Q: What does r2SCAN give for orthorhombic AuLa4Rh3 [Pmm2, no. 25]?
A: The interband part of Im ε(ω) at a photon energy of 0.5 eV is 47, the interband part of Im ε(ω) at a photon energy of 0.75 eV is 32, the interband part of Im ε(ω) at a photon energy of 1 eV is 25, the interband part of Im ε(ω) at a photon energy of 1.25 eV is 25, the interband part of Im ε(ω) at a photon energy of 1.5 eV is 24 and the interband part of Im ε(ω) at a photon energy of 2 eV is 23.